ordered In0.75Al0.25As (P-43m), point defect Bi_As, ordered alloy by r²SCAN+rVV10 → QTAIM charge of the Bi atom with the defect in the 0 charge state -0.79 e